DFT results

TiV2Sb (space group P42/mmc, tetragonal) | BEEF-vdW | N(E) within ~0.2 eV of E_F: 1.439 states/eV per atom